Computed values

- a 6-layer stack of WSe2 in AbA BcB CaC AbA BcB AbA stacking, sites lettered from the bottom, anions in capitals: r2SCAN+rVV10 interlayer spacing between layers 1 and 2 from the bottom (nearest atomic planes) 3.276 Å, interlayer spacing between layers 2 and 3 from the bottom (nearest atomic planes) 3.268 Å, interlayer spacing between layers 3 and 4 from the bottom (nearest atomic planes) 3.267 Å, interlayer spacing between layers 4 and 5 from the bottom (nearest atomic planes) 3.267 Å, interlayer spacing between layers 5 and 6 from the bottom (nearest atomic planes) 3.275 Å